Formula  Space group  Case  Theory  Remark  Result
Ru-for-Al substitution at the CSL interface of RuAl(110) and WC-type TaN(0001) (Ta-terminated)  -  one antisite in an interface area of 1.51 nm², surface-cell ratio 6:10, relative rotation 24.7°, mismatch accommodated in TaN (1.6%, -0.5%)  r²SCAN  not checked against measurements; an idealized interface, with no sites tried inside the TaN; the host has moments that may be an artifact; may not be fully relaxed; the conductor would break within itself first  E_seg^FS, antisite from bulk RuAl to the RuAl fracture surface (negative = binding) -0.17 eV
ruthenium aluminide (RuAl)  Pm-3m, no. 221  under equibiaxial tensile strain in the (111) plane, relaxed along the normal  r²SCAN  run without spin, though a magnetic state lies lower at the highest stress  lowest normal-mode frequency of a small supercell at biaxial strain ε = 6% (centre-of-mass translations omitted, negative for an unstable mode) 1.53 THz; lowest normal-mode frequency of a small supercell at biaxial strain ε = 8% (centre-of-mass translations omitted, negative for an unstable mode) 1.10 THz
clean W(110) surface  -  reaction Hf(NMe2)4 → Hf(NMe2)3* + NMe2* (Hf(NMe2)4 = tetrakis(dimethylamido)hafnium) at a full inhibitor layer of ethanol (bound by EtOH → C2H5O* + ½ H2; 6.7 per nm²), 1.48 nm² of surface per supercell  rev-vdW-DF2//r²SCAN+rVV10  not checked against measurements; a product has no bond to the surface, and might desorb; the inhibitors move aside, over an unknown barrier  adsorbed-product state energy with respect to the isolated reactants 2.31 eV
clean Si(111)-2×2 with adatoms  -  band of the umbrella of BH3 bonded to Si (one mode per cell) at the reacting site after the step B2H6(g) → BH3* + BH3(g) (at an adatom and the nearest rest atom (bare Si and bare Si)), computational cell 1.5 nm² in area  rev-vdW-DF2  not checked against measurements; the product may have lower forms  integrated IR absorption intensity per cell, polarised along the surface normal 40 km/mol
a single Ni adatom on TiN(111), with a full layer of NH in the places of the next N  -  -  RPBE  the same calculation in r2SCAN+rVV10 missed its lab check on metal adatoms; an idealized termination  E_ads (vs. isolated atom, negative = bound) -2.317 eV
gas-phase ion-pair formation e⁻ + Zn(MeCp) → Zn⁺ + MeCp⁻ + e⁻  -  -  r²SCAN-D4//ωB97X-D3(BJ)  not checked against measurements  thermochemical threshold Eth(0 K) 8.56 eV
free pair of neutral boron and cesium atoms  -  B → Cs (at rest), vs. E_lab, classical scattering on the repulsive part of V(r), lowest state found  scalar-relativistic r²SCAN  not checked against measurements; the basis may hold a barely bound electron too tightly  nuclear stopping cross section per target atom at a projectile energy of 1081 eV 111 eV Å²; nuclear stopping cross section per target atom at a projectile energy of 3244 eV 139 eV Å²
one Sr atom on a perfect, vacancy-free 1H-MoTe2 ML sheet (freestanding)  -  -  r²SCAN+rVV10  not checked against measurements; assumes that the spin changes freely  through-plane migration barrier across the sheet from the landing site 2.94 eV
reaction Mo(PhMe)2(g) + 14 HCOOH(g) → Mo(s) + 28 CO(g) + 22 H2(g)  -  -  ωB97M-V with measured sublimation enthalpies  this method missed its lab check  ΔH_rxn(298 K) 21.24 eV
Ge(100)-(2×1)-H phase with all dimers doubly occupied as H–Ge–Ge–H  -  band of the antisymmetric deformation of CH3 bonded to N (mixed with the antisymmetric deformation of CH3 bonded to C; scissor of CH2 bonded to C and N; the higher in wavenumber of 2 such; 4 modes per cell) at the reacting site after the step Ge-H* + Hf(NEtMe)4 → Ge-Hf(NEtMe)3* + HNEtMe, computational cell 1.3 nm² in area  rev-vdW-DF2  not checked against measurements; the product may have lower forms  integrated IR absorption intensity per cell, polarised along the surface normal 3.8 km/mol
gas-phase reaction InCl(NMe2)2 → InCl(NMe2) + NMe2  -  -  ωB97M(2)//PBE0-D3(BJ)  not checked against measurements; a structure keeps a stray imaginary mode  bond dissociation enthalpy, ΔH_298 233.6 kJ mol⁻¹
amorphous In-Zn oxide (In:Zn = 1:1)  -  O atom (bonded to 1 In and 3 Zn at 1.92 to 2.16 Å), defect-free, quenched sample 1  HSE06 on r²SCAN geometries  such values missed their lab check; a learned potential made the glass  oxygen-17 quadrupolar coupling C_Q 2.51 MHz
amorphous ternary oxide containing indium and zinc in a mole ratio of 5 to 1  -  O atom (bonded to 3 In and 1 Zn; 2.79 Å from the defect) at an O vacancy holding two H (charge 0; as two H on metals; the missing O was bonded to 3 In; nearest metals In at 2.0 Å, In at 2.1 Å, In at 2.3 Å, In at 2.8 Å and In at 3.3 Å)  r²SCAN  not checked against measurements; a learned potential made the glass; with the core hole its sign may differ  initial-state O 1s binding energy relative to the average for oxygen in the defect-free film 0.16 eV; initial-state contribution to the O 1s binding energy shift, referenced to the same atom with no defect present -0.03 eV
monoclinic HfO₂  P2₁/c, monoclinic  substitutional Tc on the Hf site, net spin 3 μB at charge 0 and 2 μB at charge -1  r²SCAN  such values missed their lab check  Franck–Condon energy EFC in final charge state 0, from the ground-state geometry of initial charge state -1 0.78 eV; S (q = 0, from the q = -1 geometry) 14; ħΩ (charge 0, 0/-1 configuration coordinate) 46 meV; Franck–Condon energy EFC in final charge state -1, from the ground-state geometry of initial charge state 0 0.76 eV; S (q = -1, from the q = 0 geometry) 14; ħΩ (charge -1, 0/-1 configuration coordinate) 45 meV
aqueous cleavage of the Si-C bond of Si(OH)3-CH=CH2 (a cluster model of a low-k film, as made or after a plasma) by acid hydrolysis with H3O⁺  -  explicit solvation by 3 extra waters, 1 molar etchant, direct channel, not via an adduct  ωB97M-V/C-PCM//B3LYP-D4  this method missed its lab check; probably too high, as the hydronium must stay beside the bond  Gibbs energy change ΔG for forming the prereaction complex from the separated reactants at 25 °C 25.2 kJ mol⁻¹; G(TS1) − G(separated reactants) for H transfer at 25 °C 136.9 kJ mol⁻¹; Gibbs free energy of the intermediate (bond intact) relative to the separated reactants at 25 °C 88.8 kJ mol⁻¹; Gibbs energy of the second transition state relative to the separated reactants (Si-O forms and Si-C breaks, 25 °C) 90.0 kJ/mol; ΔG of the product complex vs. separated reactants (25 °C) -53.0 kJ mol⁻¹
ZrNiAl  P-62m, no. 189  crystal structure from r2SCAN  HSE  -  mean Fermi velocity vF 5.26 ×10⁵ m/s